* Ag2SbSe3 (Cmc2_1): HSE06 theoretical energy band gap 0.00 eV
* ZrPdAs2 (P4/nmm): HSE06 theoretical energy band gap 0.00 eV
* CsRu(PO4)2 (R-3): HSE06 theoretical energy band gap 2.01 eV
* K2BaGeO4 (I-4): HSE06 theoretical energy band gap 4.50 eV